{"compound": "Si3N4", "system": "recoiling N atom, β-Si3N4 structure, on a threefold axis, bonded to 3 Si, 182-atom cell at 0 K, kicked about 3° off [-1010], 50° from pointing at a bonded neighbour, on a line that passes 1.3 Å from the Si atom 1.1 Å ahead, one trajectory after a recoil of 14.3 eV", "method": "r²SCAN molecular dynamics", "distance of the primary knock-on atom (PKA) from its initial position at 2.43 fs [angstrom]": 0.34, "distance of the primary knock-on atom (PKA) from its initial position at 4.18 fs [angstrom]": 0.55, "distance of the primary knock-on atom (PKA) from its initial position at 5.13 fs [angstrom]": 0.66, "distance of the primary knock-on atom (PKA) from its initial position at 8.36 fs [angstrom]": 0.98, "distance of the primary knock-on atom (PKA) from its initial position at 12.24 fs [angstrom]": 1.29, "distance of the primary knock-on atom (PKA) from its initial position at 17.06 fs [angstrom]": 1.61}
{"compound": "diamond (carbon)", "system": "diffusion of interstitial Cl, path: the lowest for long-range travel, charge +1", "method": "r2SCAN meta-GGA", "remark": "it may have changed its form; this method missed its lab check", "activation energy for migration in the most favorable orientation, (001) biaxial strain of -2% [eV]": 0.147}
{"compound": "bare (110) face of tungsten", "system": "reaction HfCl4 → HfCl3* + Cl* at a full inhibitor layer of trimethoxy(propyl)silane (bound by Si(nPr)(OMe)3 → SiC5H13O2* + CH2O* + ½ H2; 2.0 per nm²), 1.48 nm² supercell", "method": "r²SCAN+rVV10", "remark": "the inhibitors move aside, over an unknown barrier", "q_Bader of the reacting W atom at the transition state [e]": 0.30, "q_Bader of the reacting Hf atom at the transition state [e]": 2.48, "q_Bader of the reacting Cl atom at the transition state [e]": -0.64}
{"compound": "single Ta atom on freestanding monolayer h-BN with a single B vacancy whose 3 rim atoms are exchanged for O", "method": "rev-vdW-DF2 on r²SCAN+rVV10 geometries", "remark": "not checked against measurements; assumes that the spin changes freely", "out-of-plane migration barrier through the layer, starting at the deepest site [eV]": 1.87}
{"compound": "In-Ga-Zn oxide (amorphous, 3:1:1 metal atomic ratio)", "system": "In atom (bonded to 7 O; to 5 O without the defect; 3.30 Å from the defect) at interstitial H (charge -1; as a hydroxyl; nearest metals Ga at 2.5 Å, In at 2.7 Å, In at 3.0 Å, In at 3.0 Å and In at 3.3 Å)", "method": "r2SCAN meta-GGA", "remark": "such values missed their lab check, which had only other elements; a learned potential made the glass; it may ionize in a larger cell; metals trap two of the electrons, and in HSE06 such forms are almost never as stable as charge +1; includes a lasting rearrangement of the glass; the sign means little, as η is near 1", "QCC C_Q for In-115 [MHz]": -229, "quadrupolar asymmetry": 0.90}
{"compound": "the reaction Al(acac)(CH3)* → Al(CH3)* + acac* on Al/Co-terminated CoAl(110)", "system": "acac: acetylacetonate", "method": "harmonic transition-state theory on rev-vdW-DF2", "remark": "this method missed its lab check on barriers; the saddle has no imaginary mode on a rigid slab; DFT didn't follow the whole path", "log10 of the backward rate constant in site⁻¹ s⁻¹ at 300 °C and unit coverages": 9.6}
{"compound": "vacancy-compensated Ca-doped Pca2₁ HfO2, Ca on 6.25% of cation sites and vacancies on 3.12% of O sites", "system": "zero stress, one Hf30Ca2O62 special quasirandom structure (SQS)", "method": "r²SCAN+rVV10", "density [g/cm³]": 9.967, "effective infrared-active mode frequency [1/cm]": 305}
{"compound": "Ruddlesden-Popper Sr3Ti2O7", "system": "(001) film clamped to the lattice of SrMoO3, space group Fmm2", "method": "DD-PBE0 on r²SCAN+rVV10 geometries", "remark": "not checked against measurements; functionals give different space groups", "computed band gap [eV]": 3.70}
{"compound": "HZO", "space_group": "#7", "system": "diffusion of interstitial Au, an ordered alloy, path: the lowest for long-range travel along one line, charge +3", "method": "r2SCAN meta-GGA", "remark": "depends on the cell's size; not checked against measurements", "migration barrier [eV]": 1.87}
{"compound": "P substituting for Si at the coincidence interface of tetragonal MoSi2(110) with Si-terminated 3C-SiC(111)", "system": "most compressed Si site substituted (one solute per 0.71 nm²), 4:9 commensurate cells, misorientation 0.1°, SiC strains -2% and -2.3%", "method": "r2SCAN meta-GGA", "remark": "not checked against measurements; an idealized interface, with no sites tried inside the SiC", "energy change on moving the solute from a substitutional site in bulk MoSi2 to the segregation site [eV]": -0.51}
{"compound": "gas-phase formation of the bare Mg⁺ ion via e⁻ + Mg(OH) → Mg⁺ + OH + 2e⁻", "method": "CCSD(T)//ωB97X-D3(BJ)", "remark": "not checked against measurements", "minimum energy thermochemically required for the reaction at 0 K [eV]": 10.74}
{"compound": "hydroxylated wurtzite ZnO(0001) surface with 5.6 OH per nm² in bridge sites", "system": "surface Zn atom (bonded to 3 O, and to O of the adsorbate; 1.2 Å below the adsorbate-free surface's top heavy atom) beside reacted EtOH (split into C2H5O (on Zn) and H (on O)), 0.92 nm⁻² coverage", "method": "PBEsol ΔSCF on r²SCAN+rVV10 geometries", "remark": "the slab has an unscreened polarization field; the slab's own field lowers the top's lines by roughly 0.2 eV against the substrate's; other products may be lower", "binding energy offset of the zinc 2p3/2 photoemission peak from the substrate's own peak [eV]": 0.05}
{"compound": "In-Ga-Zn oxide (amorphous, 1:3:6 metal atomic ratio)", "system": "Ga atom (bonded to 4 O at 1.83 to 1.92 Å) (the higher in coupling of 2 such), defect-free quenched configuration #1", "method": "r2SCAN meta-GGA", "remark": "such values missed their lab check; a learned potential made the glass", "⁷¹Ga quadrupolar coupling constant C_Q [MHz]": 20.9, "quadrupolar asymmetry": 0.89}
{"compound": "amorphous InGaZnO4 with 6.9 OH per nm²", "system": "band of the bend of OH bonded to two Zn (the 2nd highest in wavenumber of 3 such; one mode per cell), 1.2 nm² cell", "method": "GGA-PBEsol", "remark": "not checked against measurements; one small patch, and a learned potential made the glass; rough, from few k-points", "in-plane infrared intensity Ix + Iy per cell [km/mol]": 88}
{"compound": "silicon", "system": "Tl on a lattice site (Tl_Si), in the q = -1 charge state", "method": "GGA-PBEsol", "diagonal element of the isotropic on-site force-constant matrix of Tl [eV/Å²]": 9.5}
{"compound": "c-boron nitride", "system": "C at an interstitial site (C_i), charge state +1, 1 unpaired electron, free-carrier scattering neglected", "method": "r²SCAN + T-matrix and Boltzmann transport", "remark": "this method missed its lab check on dopants that give free carriers; the defect's scattering is probably a little low; leaves out scattering by the defect's spin or reorientation", "lattice heat conductivity for 1 × 10¹⁷ defects per cubic centimetre at 300 K [W/mK]": 813, "phononic thermal conductivity at 300 K with 1 × 10¹⁸ defects per cubic centimeter [W/mK]": 796, "κph (T = 300 K, n_def = 1 × 10¹⁹ cm⁻³) [W/mK]": 682, "phonon thermal conductivity at 300 K and a defect density of 1 × 10²⁰ cm⁻³ [W/mK]": 386, "lattice thermal conductivity at 300 K for a defect concentration of 1 × 10²¹ cm⁻³ [W/mK]": 152}